rock salt germanium carbide (No. 225) by r²SCAN+D3(BJ) (remark: doubtful: it includes the strain energy of another functional's geometry) => energy relative to the P63/mmc structure 350.9 meV/atom
9R-BaGeO3 (R-3m) by r²SCAN (remark: doubtful: it includes the strain energy of another functional's geometry) => energy relative to the P63/mmc structure -16.68 meV/atom
BN (Fmm2) by rSCAN (remark: doubtful: it includes the strain energy of another functional's geometry) => energy relative to the P63/mmc structure -0.42 meV/atom
carbon (C) (No. 166), starting from R-3m structure 1 by LDA (VWN) (remark: doubtful: it includes the strain energy of another functional's geometry) => energy relative to the P63/mmc structure 3.48 meV/atom
palladium antimonide (PdSb) (No. 216) by PET-OMat-S (machine-learned potential) => energy relative to the P63/mmc structure 354.7 meV/atom
nickel arsenide (NiAs) (No. 36) by PET-OMat-S (machine-learned potential) => energy relative to the P63/mmc structure 0.00 meV/atom
titanium phosphide (TiP) (No. 225), C2/m starting geometry by MACE-MPA-0 (machine-learned potential) => energy relative to the P63/mmc structure -14.90 meV/atom
hexagonal-diamond germanium (No. 194), initial structure: lonsdaleite by LDA => energy relative to the P63/mmc structure 6.74 meV/atom